Relaxed structures from a DFT study of interstitial C near the interface of amorphous Al2O3 on amorphous InGaZn4O7

They can include metastable forms and reference structures, such as a clean host or a free molecule. Learned potentials proposed many of the starting structures, and made any amorphous part.

A periodic cell (Al52CGa11In11O155Zn44, charge +3, net moment 1 μB), relaxed in r2SCAN:
274
Lattice="11 0 0 0 11 0 0 0 25.5228" pbc="T T T"
Al 3.56 1.343 0.036
Zn 10.324 7.857 0.048
O 2.121 0.309 0.056
Zn 0.495 1.339 0.128
O 8.387 7.655 0.14
O 5.516 3.98 0.15
Al 10.623 4.587 0.355
Zn 5.05 8.595 0.381
Ga 6.611 0.505 0.459
In 7.345 5.704 0.518
Zn 2.156 6.994 0.469
O 6.951 9.728 0.617
O 3.204 8.861 0.817
Zn 8.552 2.395 1.373
O 2.972 5.558 1.462
O 5.957 7.113 1.484
O 3.904 1.878 1.706
O 10.348 1.614 1.802
O 7.66 4.06 2.029
O 6.751 1.414 2.105
In 7.72 8.37 2.082
In 5.568 3.217 2.232
O 10.776 4.492 2.17
O 1.048 7.558 2.161
Zn 4.402 6.447 2.454
Zn 1.351 5.655 2.632
Zn 2.447 8.908 2.658
Zn 10.697 10.951 2.698
O 8.878 6.751 2.763
O 9.449 9.505 2.882
Ga 2.983 0.951 3.024
Zn 0.28 2.784 3.137
O 1.61 10.655 3.067
Zn 10.498 7.812 3.271
Zn 6.14 0.232 3.475
O 4.749 4.794 3.476
In 8.947 4.844 3.608
O 3.744 7.801 3.743
O 6.883 9.408 3.675
O 4.275 10.826 3.747
O 2.047 2.37 3.812
O 1.871 5.44 4.545
Zn 5.228 8.761 4.5
Ga 8.618 10.14 4.5
O 4.946 2.403 4.589
O 10.252 0.195 4.804
O 10.244 3.382 4.768
In 3.266 3.78 4.773
O 0.811 8.391 4.808
Zn 5.864 5.483 4.882
O 7.403 4.369 4.972
O 7.426 0.529 5.102
Zn 1.076 10.367 5.09
Zn 2.484 7.282 5.169
O 9.658 6.208 5.299
Zn 4.343 0.647 5.569
In 6.806 2.538 5.691
O 6.342 7.148 5.65
O 8.738 8.849 5.812
Zn 9.793 1.7 5.948
In 0.308 4.843 5.885
Ga 8.116 7.06 5.994
O 2.511 0.168 6.188
O 5.089 9.664 6.215
In 10.558 8.024 6.437
O 4.571 4.767 6.463
O 1.917 3.607 6.674
Zn 6.717 10.745 6.843
O 3.064 7.694 6.995
O 5.546 1.365 7.07
Zn 1.731 1.637 7.117
O 8.315 2.313 7.156
Zn 3.316 9.648 7.263
O 0.437 6.289 7.426
Zn 5.793 8.242 7.38
C 4.971 4.109 7.461
O 10.886 1.524 7.613
O 0.638 9.361 7.581
O 8.638 7.085 7.812
O 6.084 4.078 7.988
Zn 1.45 7.778 8.319
O 6.883 9.636 8.394
Zn 3.753 6.612 8.5
Zn 4.327 1.23 8.617
Zn 9.857 2.881 8.61
Ga 2.109 3.901 8.56
Zn 7.127 2.212 8.686
O 5.651 6.849 8.678
Zn 0.177 10.889 8.668
O 2.645 2.137 8.912
Zn 7.327 5.809 8.905
Zn 10.216 5.745 8.971
O 3.999 10.319 8.954
O 8.7 4.507 9.225
O 0.43 4.048 9.336
O 3.282 5.003 9.339
In 8.477 8.656 9.348
O 9.653 10.277 9.723
O 5.819 1.466 9.907
O 2.547 7.681 9.857
O 8.662 2.1 10.061
Zn 5.764 10.274 10.11
O 10.629 7.212 10.173
O 1.297 10.98 10.271
O 7.665 7.129 10.491
Zn 5.717 7.331 10.612
In 2.956 9.633 10.739
Ga 8.668 0.453 10.87
In 2.247 1.716 11.043
Ga 8.45 3.728 11.088
Ga 1.218 7.238 11.122
O 7.353 10.261 11.23
O 6.635 3.979 11.281
Zn 0.491 4.4 11.347
Zn 3.574 5.066 11.332
O 4.859 8.886 11.313
Ga 5.51 2.496 11.409
Zn 10.899 10.055 11.472
O 3.803 3.156 11.62
O 3.639 0.339 11.783
O 9.678 4.978 11.754
Zn 9.104 6.961 11.804
O 5.006 6.164 12.028
O 1.309 8.829 12.017
O 0.774 2.682 12.137
O 1.77 5.747 12.066
O 9.842 0.466 12.248
O 9.511 8.694 12.597
O 8.484 2.684 12.831
Zn 6.536 5.302 12.817
Zn 7.82 9.586 13.025
O 5.76 1.588 13.088
Zn 4.772 7.854 13.081
Ga 10.233 2.057 13.173
Al 4.238 0.524 13.411
O 8.082 6.244 13.59
Zn 0.084 8.592 13.703
Zn 9.726 5.271 13.776
O 3.021 7.535 13.882
Zn 4.342 3.279 14.048
Ga 7.168 2.432 14.109
Al 2.031 6.066 14.074
O 6.432 8.325 14.088
Zn 1.65 2.649 14.191
O 2.735 4.413 14.229
O 0.236 6.667 14.19
O 3.284 1.644 14.264
O 6.211 4.064 14.324
O 4.291 9.955 14.307
O 0.279 1.243 14.402
O 10.514 3.695 14.381
O 7.257 10.648 14.574
O 1.282 9.638 14.825
Al 7.633 7.301 14.979
Al 2.896 8.928 14.952
Al 5.848 9.761 15.246
Al 0.392 10.998 15.558
O 7.841 1.899 15.742
O 9.132 7.794 15.82
O 9.735 10.408 15.929
Al 8.163 0.191 15.963
O 4.346 5.697 15.99
O 1.802 6.009 15.973
Al 0.149 6.725 16.039
O 4.597 3.251 16.141
Al 10.754 3.754 16.113
Al 2.971 4.429 16.149
Al 5.898 4.773 16.062
O 1.494 3.245 16.25
O 6.843 6.366 16.212
O 5.349 0.154 16.522
O 10.095 5.396 16.558
O 3.217 8.415 16.592
O 6.445 8.902 16.684
O 7.388 4.141 16.985
Al 9.754 8.969 16.971
O 0.892 0.529 17.076
Al 4.834 1.776 17.083
O 0.354 8.201 17.059
O 9.849 2.844 17.251
Al 3.517 6.497 17.4
Al 1.603 1.995 17.538
Al 7.949 2.513 17.534
Al 8.544 5.356 17.533
O 7.748 0.05 17.709
Al 6.43 7.459 17.791
Al 1.939 8.653 17.822
O 3.279 1.532 17.912
O 3.061 4.733 17.922
Al 6.094 10.25 17.956
O 6.152 2.319 18.197
O 5.034 6.541 18.412
O 7.789 6.601 18.559
O 2.431 7.202 18.626
O 9.459 9.43 18.665
O 2.217 10.037 18.835
O 1.081 2.942 18.931
O 8.761 1.912 19.121
Al 10.182 3.07 19.107
O 9.174 4.581 19.091
O 5.956 8.823 19.053
Al 8.933 0.148 19.245
Al 3.315 0.354 19.234
O 5.073 0.125 19.296
Al 2.485 4.191 19.472
Al 5.726 3.088 19.711
O 3.919 3.1 20.082
O 6.44 4.683 20.056
O 1.111 5.302 20.066
Al 8.173 5.621 20.142
Al 5.169 5.919 20.058
O 0.709 8.412 20.138
Al 9.983 8.505 20.062
O 10.656 0.25 20.259
Al 1.994 6.971 20.325
Al 1.174 10.146 20.397
O 9.317 6.999 20.484
Al 4.997 8.651 20.542
O 3.543 5.578 20.627
O 7.734 10.79 20.561
Al 6.074 0.329 20.812
O 2.43 0.442 20.78
O 10.498 3.026 20.958
O 3.273 8.351 20.987
O 5.869 2.043 21.143
O 5.815 7.163 21.157
Al 0.538 4.365 21.412
Al 10.713 1.42 21.668
O 9.521 9.188 21.668
O 5.274 9.988 21.655
Al 4.206 2.604 21.813
O 2.148 3.751 22.039
O 8.351 5.542 22.029
O 1.79 6.655 22.143
Al 8.994 7.287 22.2
Al 8.351 10.454 22.237
O 0.942 10.064 22.34
O 9.214 1.089 22.54
Al 3.249 5.333 22.479
Al 2.32 0.312 22.569
O 3.924 1.143 22.787
O 4.654 4.056 22.785
Al 2.933 8.07 22.758
O 1.029 1.6 22.967
O 10.769 4.814 22.971
Al 5.922 7.223 23.019
O 7.579 7.96 22.963
O 6.81 0.294 23.052
O 4.17 6.822 23.145
Al 8.945 4.553 23.318
O 10.39 7.496 23.345
Al 10.582 9.346 23.317
O 7.525 3.358 23.378
Al 5.024 10.58 23.374
Al 7.877 1.642 23.544
O 3.218 9.848 23.513
Al 0.821 6.339 23.668
Al 1.608 3.265 23.765
Al 5.995 4.19 23.908
O 8.916 9.912 23.924
O 2.241 5.088 24.08
O 6.473 5.858 24.101
O 5.712 8.852 24.109
O 1.926 7.843 24.272
Al 7.599 8.885 24.528
O 2.985 2.746 24.77
Al 2.089 9.559 25.03
O 4.999 0.421 25.092
O 0.359 3.182 25.118
O 9.019 4.718 25.119
O 0.253 9.54 25.058
O 7.987 1.492 25.286
Zn 3.52 4.438 25.506
O 0.296 6.149 25.453

A periodic cell (Al52CGa11In11O155Zn44, charge +2), relaxed in r2SCAN:
274
Lattice="11 0 0 0 11 0 0 0 25.5228" pbc="T T T"
O 2.151 0.272 0.008
Zn 0.531 1.311 0.126
Zn 3.542 4.311 0.059
O 5.478 3.844 0.16
Zn 2.408 6.79 0.156
O 8.53 7.714 0.203
Al 10.661 4.58 0.336
Ga 6.647 0.473 0.437
Zn 5.062 8.595 0.372
Zn 10.517 7.868 0.457
In 7.511 5.789 0.622
O 6.975 9.7 0.604
O 3.171 8.745 0.774
Zn 8.597 2.334 1.343
O 2.976 5.549 1.463
O 5.96 7.148 1.471
O 3.914 1.819 1.659
O 10.396 1.571 1.79
O 7.707 3.989 1.976
O 6.844 1.333 2.068
O 10.804 4.466 2.147
In 7.696 8.406 2.131
In 5.654 3.144 2.234
O 0.731 7.6 2.194
Zn 4.424 6.456 2.439
Zn 1.314 5.747 2.548
Zn 2.288 8.808 2.56
O 8.69 6.619 2.663
Zn 10.654 10.886 2.675
Ga 3.005 0.896 2.973
O 9.439 9.423 2.972
O 1.598 10.622 2.999
Zn 0.33 2.755 3.131
O 4.837 4.824 3.437
Zn 6.14 0.362 3.568
In 8.988 4.765 3.567
Zn 10.358 7.693 3.592
O 3.663 7.81 3.662
O 6.852 9.436 3.73
O 4.261 10.763 3.737
O 2.113 2.333 3.798
O 5.149 2.265 4.231
O 1.927 5.435 4.449
Zn 5.077 8.902 4.388
In 3.366 3.769 4.648
Ga 8.613 10.153 4.559
O 10.256 0.233 4.76
O 10.315 3.379 4.755
Zn 6.031 5.51 4.776
O 7.512 4.331 4.941
O 0.847 8.41 4.962
Zn 1.077 10.391 5.002
O 7.448 0.523 5.184
O 9.766 6.308 5.154
Zn 2.511 7.274 5.165
Zn 4.272 0.509 5.58
In 6.721 2.585 5.722
In 0.371 4.889 5.805
O 6.479 7.049 5.777
Zn 9.763 1.706 5.941
O 8.901 8.873 5.853
O 4.976 4.031 6.143
Ga 8.263 7.105 6.055
O 2.438 0.171 6.173
O 4.964 9.608 6.205
O 1.944 3.653 6.644
In 10.707 8.137 6.725
Zn 6.627 10.728 6.838
O 5.423 1.333 6.971
O 3.228 7.488 6.969
Zn 1.717 1.696 7.06
O 8.311 2.335 7.15
Zn 5.685 8.204 7.338
C 5.079 4.494 7.356
O 0.486 6.23 7.435
Zn 3.095 9.562 7.358
O 10.89 1.453 7.595
O 8.889 7.182 7.846
O 1.049 9.231 7.835
O 6.055 4.065 8.039
Zn 4.083 6.019 8.03
Zn 1.832 7.286 8.414
O 6.82 9.612 8.363
Ga 1.994 3.944 8.54
Zn 4.294 1.236 8.575
Zn 9.834 2.841 8.581
Zn 7.108 2.331 8.677
O 5.668 6.894 8.741
Zn 0.28 10.833 8.668
O 2.655 2.228 8.883
O 3.959 10.345 8.946
Zn 10.154 5.783 8.977
Zn 7.2 5.745 9.098
O 8.641 4.534 9.242
O 0.317 3.995 9.329
O 2.847 5.302 9.353
In 8.392 8.684 9.395
O 9.677 10.267 9.671
O 5.792 1.52 9.864
O 8.633 2.122 10.048
O 2.561 7.783 10.058
Zn 5.725 10.317 10.073
O 1.276 0.076 10.324
O 10.581 7.162 10.287
O 7.592 7.161 10.548
Zn 5.581 7.441 10.593
Ga 8.678 0.456 10.799
In 2.922 9.711 10.763
In 2.233 1.817 11.02
Ga 8.434 3.738 11.094
O 7.366 10.249 11.145
Ga 1.179 7.332 11.192
O 6.615 4.023 11.26
Zn 0.45 4.469 11.328
Zn 3.478 5.206 11.27
Ga 5.463 2.554 11.368
O 4.854 9.008 11.387
O 3.776 3.277 11.534
Zn 10.885 10.122 11.5
O 3.631 0.44 11.762
O 9.636 4.982 11.783
Zn 9.089 6.99 11.804
O 4.958 6.211 12.013
O 0.756 2.749 12.145
O 1.705 5.8 12.126
O 1.242 8.917 12.114
O 9.793 0.515 12.224
O 9.445 8.727 12.636
O 8.461 2.72 12.839
Zn 6.502 5.359 12.787
Zn 7.752 9.613 12.992
O 5.732 1.647 13.059
Zn 4.734 7.887 13.085
Ga 10.213 2.096 13.158
Al 4.219 0.571 13.396
O 8.047 6.266 13.605
Zn 0.012 8.631 13.746
Zn 9.696 5.301 13.785
O 2.993 7.564 13.9
Zn 4.329 3.331 14.034
Ga 7.141 2.469 14.099
Al 1.998 6.093 14.065
O 6.387 8.348 14.102
O 3.27 1.699 14.247
Zn 1.626 2.692 14.169
O 2.724 4.446 14.241
O 0.204 6.701 14.229
O 6.191 4.107 14.312
O 4.25 10.007 14.313
O 0.262 1.266 14.379
O 10.498 3.726 14.391
O 7.212 10.672 14.561
O 1.248 9.662 14.866
Al 7.602 7.332 14.981
Al 2.864 8.963 14.957
Al 5.808 9.783 15.25
Al 0.367 0.039 15.556
O 7.815 1.917 15.735
O 9.086 7.834 15.836
Al 8.131 0.206 15.948
O 9.712 10.439 15.924
O 4.342 5.718 16.003
O 1.798 6.023 15.989
O 4.594 3.269 16.141
Al 10.747 3.779 16.117
Al 2.963 4.449 16.149
Al 5.891 4.792 16.057
Al 0.153 6.736 16.062
O 6.835 6.384 16.227
O 1.487 3.265 16.253
O 5.334 0.174 16.533
O 10.085 5.419 16.575
O 3.204 8.442 16.596
O 6.399 8.919 16.69
O 7.38 4.154 16.977
Al 9.74 8.997 16.967
O 0.87 0.559 17.077
Al 4.827 1.797 17.085
O 0.334 8.214 17.074
O 9.841 2.859 17.244
Al 3.51 6.51 17.408
Al 1.603 2.012 17.536
Al 7.947 2.529 17.527
Al 8.526 5.376 17.53
O 7.739 0.054 17.701
Al 6.421 7.475 17.797
Al 1.926 8.669 17.823
O 3.275 1.541 17.921
O 3.068 4.737 17.93
Al 6.083 10.265 17.966
O 6.15 2.331 18.197
O 5.02 6.571 18.435
O 7.771 6.606 18.571
O 2.411 7.208 18.62
O 9.459 9.442 18.666
O 2.199 10.05 18.839
O 1.082 2.948 18.934
O 8.765 1.916 19.111
Al 10.18 3.08 19.102
O 9.16 4.582 19.083
O 5.979 8.835 19.069
Al 8.929 0.153 19.238
Al 3.31 0.358 19.246
O 5.071 0.136 19.313
Al 2.496 4.188 19.479
Al 5.724 3.087 19.715
O 3.919 3.089 20.106
O 6.437 4.682 20.052
O 1.117 5.299 20.057
Al 8.169 5.618 20.142
Al 5.176 5.923 20.072
Al 9.979 8.502 20.058
O 0.707 8.411 20.152
O 10.659 0.252 20.267
Al 1.992 6.963 20.32
Al 1.163 10.144 20.414
O 9.329 6.983 20.469
O 3.555 5.567 20.635
Al 5.02 8.637 20.55
O 7.739 10.801 20.552
Al 6.085 0.33 20.839
O 2.429 0.422 20.797
O 10.507 3.037 20.951
O 3.287 8.332 20.967
O 5.89 2.053 21.149
O 5.829 7.153 21.189
Al 0.545 4.374 21.413
Al 10.719 1.43 21.664
O 9.494 9.174 21.653
O 5.28 9.974 21.653
Al 4.245 2.606 21.841
O 8.346 5.537 22.021
O 2.148 3.774 22.063
O 1.803 6.625 22.135
Al 9.001 7.288 22.185
Al 8.38 10.471 22.227
O 0.931 10.052 22.377
O 9.213 1.114 22.519
Al 3.262 5.329 22.497
Al 2.325 0.302 22.584
Al 2.941 8.071 22.726
O 3.936 1.135 22.79
O 4.679 4.063 22.814
O 6.815 0.304 23.007
O 1.034 1.601 22.953
O 10.774 4.812 22.972
O 7.609 7.904 23.024
Al 5.942 7.209 23.074
O 4.175 6.829 23.169
Al 8.939 4.569 23.325
O 10.392 7.482 23.297
O 7.526 3.376 23.397
Al 10.585 9.299 23.383
Al 5.049 10.542 23.373
Al 7.872 1.657 23.517
O 3.239 9.827 23.497
Al 0.768 6.356 23.641
Al 1.605 3.255 23.761
O 8.933 9.928 23.908
Al 6.005 4.195 23.985
O 2.285 5.104 24.119
O 5.738 8.848 24.105
O 6.475 5.862 24.22
O 1.893 7.861 24.201
Al 7.683 8.855 24.562
O 2.967 2.701 24.75
Al 2.087 9.526 25.014
O 5.029 0.376 25.074
O 0.37 3.159 25.109
O 9.061 4.738 25.11
O 0.262 9.517 25.115
O 8.017 1.459 25.244
Al 3.591 1.303 25.516
O 0.361 6.137 25.45

A periodic cell (Al52CGa11In11O155Zn44, charge +2), relaxed in r2SCAN:
274
Lattice="11 0 0 0 11 0 0 0 25.5228" pbc="T T T"
Al 3.577 1.357 0.042
O 2.149 0.312 0.061
Zn 0.513 1.323 0.128
O 5.492 3.926 0.083
O 8.512 7.747 0.116
Al 10.643 4.57 0.325
Zn 10.488 7.882 0.346
Zn 2.255 6.965 0.397
Zn 5.09 8.575 0.399
Ga 6.594 0.503 0.546
In 7.516 5.822 0.551
O 6.987 9.74 0.608
O 3.228 8.828 0.811
Zn 8.6 2.316 1.416
O 3.022 5.573 1.444
O 6.026 7.136 1.488
O 3.939 1.908 1.698
O 10.382 1.527 1.808
O 7.724 4.021 2.006
In 5.661 3.231 2.083
O 10.794 4.434 2.128
O 0.961 7.573 2.09
In 7.812 8.438 2.063
O 6.794 1.405 2.184
Zn 4.502 6.362 2.45
Zn 1.353 5.645 2.542
O 8.861 6.673 2.513
Zn 2.473 8.793 2.671
Zn 10.836 10.857 2.668
O 9.626 9.36 2.906
Ga 3.025 1.018 3.054
O 1.77 10.606 3.062
Zn 0.225 2.73 3.186
O 4.846 4.639 3.397
In 9.008 4.879 3.489
Zn 10.584 7.664 3.494
O 7.038 9.535 3.639
O 3.895 7.806 3.701
Zn 6.387 0.449 3.85
O 2.018 2.399 3.791
O 4.45 0.232 3.907
O 1.784 5.415 4.424
Zn 5.482 8.682 4.464
Ga 8.798 10.021 4.516
O 10.401 0.148 4.728
O 10.052 3.39 4.754
In 3.199 3.829 4.864
Zn 5.666 5.637 4.905
O 1.003 8.292 4.899
O 5.879 2.577 4.972
Zn 1.11 10.23 5.042
O 7.596 5.096 5.104
O 9.909 6.382 5.079
Zn 2.776 7.087 5.223
O 7.8 0.428 5.328
O 6.38 7.294 5.607
C 4.792 2.407 5.666
In 0.275 4.83 5.784
Zn 4.08 10.914 5.752
Ga 8.17 6.963 5.904
O 8.902 8.768 5.877
Zn 9.633 1.38 6.027
O 4.09 5.382 6
In 7.387 3.438 6.222
O 5.428 9.716 6.152
O 2.312 0.044 6.309
In 10.772 7.923 6.601
O 4.887 1.712 6.737
O 1.74 3.551 6.674
Zn 7.121 10.435 6.837
O 3.272 7.907 6.934
Zn 1.617 1.618 7.058
Zn 5.293 8.168 7.332
O 8.368 2.169 7.388
O 0.6 6.127 7.452
O 10.814 1.436 7.65
O 8.76 6.883 7.72
Zn 2.529 9.534 7.733
Zn 4.702 5.164 7.819
O 0.601 9.342 7.766
O 6.319 4.088 7.899
Zn 2.395 6.771 8.232
Ga 1.971 3.862 8.528
O 6.904 9.558 8.487
O 5.601 6.735 8.568
Zn 4.178 1.173 8.654
Zn 9.871 2.786 8.735
Zn 0.017 10.853 8.761
O 2.54 2.136 8.894
Zn 7.053 2.552 8.917
Zn 7.312 5.711 8.862
O 3.911 10.289 8.914
Zn 10.229 5.705 8.955
O 3.168 5.114 9.08
O 8.737 4.453 9.3
In 8.539 8.469 9.257
O 0.391 4.011 9.441
O 5.69 1.509 9.817
O 2.339 7.788 9.829
O 9.505 10.211 9.83
Zn 5.752 10.184 10.058
O 8.611 2.088 10.166
O 10.365 7.199 10.2
O 1.214 0 10.315
Zn 5.533 7.265 10.428
O 7.531 7.087 10.45
In 2.877 9.62 10.771
Ga 8.53 0.425 10.931
In 2.151 1.739 11.037
Ga 1.024 7.326 11.007
Ga 8.421 3.729 11.162
Zn 3.447 5.147 11.213
O 6.578 3.934 11.263
O 4.785 8.839 11.254
Ga 5.387 2.488 11.373
Zn 0.42 4.434 11.43
O 7.085 10.493 11.426
O 3.693 3.223 11.465
Zn 10.807 10.093 11.516
O 3.572 0.364 11.77
O 9.609 4.997 11.826
Zn 8.934 6.97 11.812
O 1.68 5.833 11.991
O 4.921 6.148 11.959
O 1.17 8.836 12.044
O 0.694 2.689 12.17
O 9.738 0.467 12.301
O 9.363 8.686 12.651
Zn 6.443 5.305 12.773
O 8.426 2.721 12.899
Zn 4.734 7.845 13.014
Zn 7.702 9.61 13.045
O 5.646 1.667 13.096
Ga 10.158 2.056 13.202
Al 4.158 0.556 13.402
O 7.976 6.247 13.606
Zn 10.97 8.602 13.71
Zn 9.644 5.307 13.815
O 2.986 7.564 13.86
Al 1.98 6.108 14.027
Ga 7.088 2.452 14.128
Zn 4.291 3.305 14.067
O 6.33 8.345 14.108
O 3.197 1.691 14.229
Zn 1.571 2.702 14.172
O 2.69 4.457 14.199
O 0.186 6.686 14.205
O 6.157 4.101 14.327
O 4.214 10.007 14.317
O 0.212 1.28 14.441
O 10.486 3.74 14.394
O 7.169 10.677 14.608
O 1.212 9.646 14.822
Al 2.836 8.949 14.933
Al 7.557 7.333 14.978
Al 5.761 9.786 15.267
Al 0.344 0.013 15.566
O 7.783 1.916 15.761
O 9.054 7.831 15.824
O 9.685 10.435 15.947
Al 8.104 0.205 15.978
O 4.315 5.72 15.99
O 1.781 6.033 15.963
Al 0.141 6.739 16.046
O 4.558 3.267 16.142
Al 10.727 3.784 16.119
Al 2.926 4.469 16.136
Al 5.867 4.803 16.062
O 6.802 6.394 16.232
O 1.468 3.273 16.251
O 5.29 0.176 16.554
O 10.07 5.429 16.573
O 3.169 8.442 16.578
O 6.373 8.925 16.698
O 7.362 4.17 16.981
Al 9.708 8.983 16.972
O 0.877 0.54 17.076
Al 4.804 1.806 17.103
O 0.312 8.216 17.064
O 9.821 2.87 17.249
Al 3.494 6.52 17.402
Al 1.581 2.012 17.533
Al 7.925 2.545 17.535
Al 8.514 5.387 17.535
O 7.707 0.055 17.726
Al 6.402 7.483 17.8
Al 1.905 8.679 17.822
O 3.253 1.557 17.934
O 3.034 4.758 17.916
Al 6.054 10.27 17.978
O 6.13 2.35 18.204
O 5.009 6.563 18.422
O 7.763 6.626 18.569
O 2.408 7.227 18.623
O 9.443 9.451 18.67
O 2.197 10.055 18.844
O 1.06 2.962 18.925
O 8.747 1.926 19.115
Al 10.162 3.091 19.106
O 9.148 4.598 19.09
O 5.944 8.841 19.073
Al 8.908 0.162 19.244
Al 3.299 0.369 19.249
O 5.057 0.148 19.327
Al 2.478 4.205 19.467
Al 5.714 3.109 19.724
O 3.909 3.123 20.088
O 6.43 4.705 20.06
O 1.109 5.317 20.066
Al 8.161 5.645 20.148
Al 5.164 5.943 20.068
O 0.701 8.426 20.143
Al 9.975 8.524 20.065
O 10.648 0.265 20.274
Al 1.992 6.987 20.328
Al 1.163 10.156 20.419
O 9.314 7.014 20.477
O 3.539 5.601 20.628
Al 4.997 8.667 20.564
O 7.726 10.816 20.569
O 2.422 0.448 20.796
Al 6.069 0.351 20.852
O 10.493 3.046 20.953
O 3.271 8.366 20.988
O 5.86 2.071 21.154
O 5.817 7.178 21.176
Al 0.547 4.374 21.409
Al 10.705 1.443 21.672
O 9.517 9.204 21.664
O 5.269 9.997 21.676
Al 4.197 2.633 21.83
O 2.159 3.757 22.037
O 8.348 5.563 22.028
O 1.8 6.663 22.146
Al 9.005 7.311 22.198
Al 8.377 10.489 22.235
O 0.949 10.055 22.367
O 9.204 1.137 22.545
Al 3.256 5.357 22.486
Al 2.325 0.318 22.583
O 3.926 1.159 22.794
O 4.67 4.095 22.783
Al 2.934 8.09 22.758
O 6.811 0.314 23.038
O 1.029 1.606 22.955
O 10.779 4.817 22.964
Al 5.938 7.251 23.05
O 7.595 7.985 22.971
O 4.178 6.849 23.16
Al 8.955 4.563 23.301
O 10.404 7.501 23.317
O 7.537 3.377 23.374
Al 10.596 9.326 23.368
Al 5.04 10.584 23.4
O 3.234 9.858 23.525
Al 7.865 1.658 23.57
Al 0.804 6.361 23.666
Al 1.604 3.266 23.756
Al 6.024 4.233 23.91
O 8.948 9.965 23.914
O 2.25 5.097 24.078
O 5.735 8.872 24.124
O 6.5 5.899 24.155
O 1.919 7.864 24.262
Al 7.654 8.921 24.527
O 2.968 2.739 24.763
Al 2.114 9.566 25.049
O 5.014 0.427 25.113
O 0.348 3.155 25.091
O 9.047 4.735 25.091
O 0.278 9.552 25.105
O 7.941 1.504 25.313
O 0.33 6.132 25.449
Zn 3.532 4.42 25.492
